NbV3C2As2 (P3m1) / r²SCAN / unscreened Drude ħω_p 4.06 eV / minimum unscreened plasma energy over polarizations 3.86 eV / lowest plasmon energy 21.31 eV / localised surface plasmon Q factor (−ε1/ε2) for 633 nm light 0.08 / solar-weighted absorptance of an optically thick sample 43 % / daylight transmittance of a 10 nm film 25 %
TiPdAl2 (P4/mmm) / r²SCAN / average net Bader charge per Ti atom 1.12 e / average net Bader charge per Pd atom -2.08 e / average net Bader charge per Al atom 0.48 e
Ta2FeRuAs2 (Pm) / HSE06 / computed bandgap 1.34 eV
C10H6N2O4S (P-1) / r2SCAN with spin–orbit coupling / valence-band spin-splitting energy 0.00 meV / valence-band spin-splitting strength αv 0.00 eV Å / conduction-band spin splitting 0.00 meV / spin-splitting parameter α of the conduction band 0.00 eV Å
CaBiO3 (R-3) / r²SCAN / computed electronic band gap Eg with SOC included 0.00 eV
Cu3(SeO3)2Cl2 (C2/m) / r2SCAN+rVV10 / shear modulus 15.6 GPa / E 40.9 GPa / ν 0.31 / calculated density 4.39 g cm⁻³ / bulk modulus (K) 24.0 GPa / elastic anisotropy (universal index) 57
Pd2CuGa8 (C2/m) / r²SCAN / number of electrons in occupied 4d states per Pd atom 9.2 / occupied Pd 4d band center relative to the Fermi level -4.16 eV / number of electrons in occupied 3d states per Cu atom 9.7 / occupied Cu 3d band center relative to the Fermi level -3.79 eV / number of electrons in occupied 4s states per Ga atom 1.1 / occupied Ga 4s band center relative to the Fermi level -6.59 eV
RbReO2F4 (P-42_1m) / r2SCAN+rVV10 / shortest Re–O distance 1.69 angstrom / shortest Re–F distance 1.87 angstrom / shortest Rb–F distance 2.68 angstrom
6H-perovskite Ba3CeRu2O9 / r2SCAN shifted to the HSE06 gap / ordinary refractive index at 589 nm 2.11 / refractive index along the c axis at 589 nm 2.78
Ni2Pt7 (P-31m) / r²SCAN / Ni-site μ_spin magnitude (incl. SOC) 1.21 μ_B / Pt-site μ_spin magnitude (incl. SOC) 0.15 μ_B
ordered Hf0.5Zr0.5S3 (Pm) / r2SCAN+rVV10 / hole density-of-states effective mass 2.2 m_e / VB effective density of states at 300 K 8.2e+19 per cm³ / energy offset between the first and second valence bands 0.00 eV
Cu2ZnSnTe3Se (Cm) / r2SCAN+rVV10 / Im ε_inter at ħω = 3 eV 6.3 / Im ε_inter at ħω = 5 eV 9.2